Simulation summary

| Formula | Space group | Method | Modulus of elasticity in shear [GPa] | Elastic modulus (E) [GPa] |
|---|---|---|---|---|
| MgPtSi | Pnma | r2SCAN | 44 | 120 |
| moncheite (platinum ditelluride) | - | r2SCAN+rVV10 | 35 | 87 |